Calculated properties

Formula	Symmetry	Case	Method	Remark	Total magnetization of the cell [μB]	Maximum spin magnetic moment on a single atom [μB]
BeNaP	P6₃/mmc	neutral Na-on-Be antisite (Na_Be), 54-atom cell	LDA	doubtful	0.004	0.000